First-principles data

hexagonal Pd2Ge was studied in HSE06, where its formation energy equals -0.7 eV/atom.
Within LDA, Ru4NiSi5 in C2/m (remark: doubtful: it includes the strain energy of another functional's geometry) is found to have a formation energy of -0.6 eV/atom.
Within r2SCAN+SOC, LuAg2 in P6/mmm is found to have a formation energy of -0.2 eV/atom.
TlZnI3 in C2/m was studied in rev-vdW-DF2, where its formation energy equals -0.9 eV/atom.
La4Au3Pb in Pmm2 was studied in r²SCAN, where its formation energy equals -0.8 eV/atom.
Within r²SCAN, Mg3HfRh8 in P3m1 (remark: doubtful: it includes the strain energy of another functional's geometry) is found to have a formation energy of -0.4 eV/atom.
Within r²SCAN, Pt2PdNi3 in P3m1 is found to have a formation energy of 0.0 eV/atom.
Within PET-OMat-S (machine-learned potential), ordered RhIn0.2Al0.8 in P4/mmm is found to have a formation energy of -0.9 eV/atom.
Ta2VFe3 in R-3m was studied in LDA (remark: doubtful), where its formation energy equals -0.3 eV/atom.
SrZnGe2O6 in R-3 was studied in HSE06, where its formation energy equals -2.0 eV/atom.
Ba2Mo2PO5 in P4/mmm was studied in MS-PBEl, where its formation energy equals -1.9 eV/atom.
Ni4Pd3 in I4/mmm was studied in HSE06 (remark: doubtful: it includes the strain energy of another functional's geometry), where its formation energy equals -0.1 eV/atom.
Within r2SCAN+rVV10, GeSe (germanium selenide) in Pmma is found to have a formation energy of -0.2 eV/atom. In the lab, GeSe (Pnma) shows a formation enthalpy of -50.3 kJ/mol (298.15 K).
Within r²SCAN, Fe3PtPdNi7 in Fmmm (Fmmm order with 80% unlike pairs) is found to have a formation energy of -0.2 eV/atom.
Ru4SiGe in Pmc21 was studied in BEEF-vdW, where its formation energy equals -0.2 eV/atom.
IrNi6Au in P4/mmm was studied in PET-OMat-S (machine-learned potential), where its formation energy equals 0.0 eV/atom.
Within r2SCAN+D4, BaLa5Se8 in I-4 is found to have a formation energy of -2.3 eV/atom.
Within HSE06, TiNb3C2P2 in P3m1 is found to have a formation energy of -1.0 eV/atom.
Within r²SCAN, SrNi3B in Imma is found to have a formation energy of -0.2 eV/atom.
Within vdW-DF-C09, Cd2Zn2SSe3 in P3m1 is found to have a formation energy of -0.6 eV/atom.
Within HSE06, Sc3GaSe3S3 in R3 is found to have a formation energy of -1.6 eV/atom.
Within PET-OMAD-S (machine-learned potential), Sr2Zn3Al in P-6m2 is found to have a formation energy of -0.2 eV/atom.
Within HSE06, Nb2TiTa5 in Imm2 (remark: doubtful: it includes the strain energy of another functional's geometry) is found to have a formation energy of 0.0 eV/atom.
Within BEEF-vdW, Au2AgCu2Ga2 in C2/m (remark: doubtful: it includes the strain energy of another functional's geometry) is found to have a formation energy of 0.0 eV/atom.